Computed values

BrHSU (R3m)
functional: r²SCAN+rVV10
calculated energy band gap of an isolated layer: 0.27 eV